Simulation summary

TaNi2B2 (I4/mmm), (110) surface by r2SCAN → work function 4.4 eV
(203̄)-oriented Ta₅Nb₄Ni₂₈ surface (C2/m), without spin polarization by r2SCAN → work function 4.3 eV
(101̄1)-oriented ErMg₂Hg₃ surface (P3̄m1) by LDA → work function 4.1 eV
(21̄1̄1)-oriented ZrNb₈ surface (P3̄1m) by r2SCAN → work function 4.5 eV
(114)-oriented Ca₂ScPt₇P₃ surface (I4̄m2) by r2SCAN → work function 4.5 eV
(110)-oriented PtSnO₄ surface (P4̄2₁m) by r2SCAN → work function 6.9 eV
(011)-oriented Co₂NiB surface (Pnma) by r2SCAN → work function 4.7 eV
(110)-oriented ScHfZrN₃ surface (I4mm) by r2SCAN → work function 2.0 eV
(021)-oriented Ta₂Nb₄PtAl surface (Pmmm) by r2SCAN → work function 4.2 eV
(110)-oriented BaCu₆Au₂Te₃ surface (P4mm) by r2SCAN → work function 4.0 eV
(101̄5)-oriented ordered Hf₀.₄Zr₀.₆B₂ surface (P6/mmm) by r2SCAN → work function 4.1 eV
CsHf3Sb5 (P6/mmm), (0001) surface by r2SCAN → work function 3.1 eV
(001)-oriented ordered Hf₀.₅Ti₀.₅N surface (I4₁/amd) by r2SCAN → work function 2.3 eV
(130)-oriented LiScPt surface (Cmcm) by r²SCAN+rVV10 → work function 3.6 eV
(211)-oriented RhPtAl₂ surface (Fm3̄m) by PBEsol → work function 4.6 eV
(213̄0)-oriented InSnBi surface (P6₃/mmc) by r²SCAN+rVV10 → work function 4.0 eV
(101)-oriented ScO surface (Pmmn) by r2SCAN → work function 3.2 eV
Au2Zn3 (I4/mmm), (110) surface by r2SCAN → work function 4.7 eV
(221)-oriented TbPbSn₂ surface (P4/mmm) by r²SCAN+rVV10 → work function 3.9 eV
Ni2Be6Si (I41/amd), (001) surface, no spin by r2SCAN → work function 5.0 eV
TiNb2 (P21/m), (221) surface by r²SCAN+rVV10 → work function 3.6 eV
(001)-oriented BaCu₂Ga₂ surface (I4/mmm) by r2SCAN → work function 1.4 eV
MnB4 (P63/mmc), (10-11) surface by r2SCAN → work function 5.0 eV
(0001)-oriented Zr₄MoGe₃ surface (P3̄1m) by r2SCAN → work function 3.1 eV
(112̄0)-oriented Ir₂Sb₃ surface (P6₃/mmc) by PBEsol → work function 4.7 eV
AuMo3Te3 (P63/m), (10-10) surface by r²SCAN+rVV10 → work function 4.5 eV
(100)-oriented BaAg₈ surface (Cmcm) by r2SCAN → work function 3.8 eV
(100)-oriented PdPtHg₂ surface (I4/mmm) by r2SCAN → work function 4.6 eV
(101̄1)-oriented CaNiAl₄Ge₂ surface (R3̄m), without spin polarization by r2SCAN → work function 3.6 eV
(0001)-oriented Zr₂Nb surface (P3̄m1) by r2SCAN → work function 3.1 eV
(100)-oriented GdMnNi₂Cu₂ surface (Imm2) by r2SCAN → work function 3.6 eV
(112̄2)-oriented AlB2-type YB₂ surface by r2SCAN → work function 3.0 eV